Simulation summary

At the SevenNet-0 (machine-learned potential) level, SnGeSi₂O₈ in No. 44 (remark: doubtful: the cell and its end members may not have kept one structure) shows an energy of mixing from GeSiO4 and SnSiO4 in the I41md structure of 19.68 meV/atom.